Calculated properties

CsIrCl5 [P2/c] / r2SCAN+rVV10 / degree of spin polarisation of a current flowing in the best direction 0.0 % / largest altermagnetic band splitting 0.00 eV / mean altermagnetic spin-splitting energy ⟨ΔE⟩ 0.000 eV / stabilization energy of the best altermagnetic state over the best non-altermagnetic state -3.6 meV per magnetic atom
orthorhombic B2 Ni2 Sc1 [Cmmm] / DFT-r2SCAN / shear modulus 83 GPa / elastic modulus 214 GPa
AsO2F [C2/m] / DFT-r2SCAN / mean atomic volume 12.8 Å3/atom
hexagonal Al1 Pt2 Ta1 [P6$_{3}$/mmc] / DFT-PBE / calculated band gap 0.00 eV
stannite Cu$_{2}$MgSnS$_{4}$ / DFT-HSE06 / calculated band gap 1.51 eV [experimental value: band gap 1.6 eV]
orthorhombic Pt1 Ru1 V1 [Cmmm] / DFT-r2SCAN / net spin moment 0.13 μB/atom
trigonal Al2 Br6 S6 Ti3 [P-31m] / DFT-HSE06 / calculated smallest direct gap 1.35 eV
tetragonal Br2 Rb1 [I4/mmm] / the RPA on the volume (on PBEsol's orbitals) / V$_{RPA}$ 39.38 Å3/atom
monoclinic Fe1 Gd1 La1 Si2 [C2/m] / DFT-PBE / calculated band gap 0.00 eV
Zr2Fe3Si [R-3m], double counting: fixed, kelvin: 600 / PBEsol+DMFT at 600 K with a fixed double counting, paramagnetic / PM-state E$_{gap}$ (DMFT) 0.0 eV / effective mass enhancement from dynamical mean-field theory 2.5 / Sommerfeld constant per formula unit calculated within DMFT 98.9 mJ/(mol K²) / largest long-lived local moment along one axis in paramagnetic DMFT 1.1 μ_B / max. local √⟨m_z²⟩ (DMFT) 2.03 μ_B
orthorhombic In1 Li1 Mg2 Se4 [Pmn2$_{1}$] / r2SCAN+rVV10 / net spin moment 0.00 μB/atom
PbSb2O6-type SrSb$_{2}$O$_{6}$ / DFT-HSE06 / calculated smallest direct gap 5.06 eV
rhombohedral K3 N3 Os1 [R-3c] / r2SCAN+rVV10 / mean atomic volume 21.8 Å3/atom
YO(OH) [P21/m] / r2SCAN+rVV10 / mean atomic volume 10.9 Å3/atom
Li2NiO2F [C2/m] / r2SCAN+U / calculated band gap 0.68 eV
orthorhombic Bi2 Br2 Mo1 O5 [Amm2] / DFT-HSE06 / calculated band gap 2.54 eV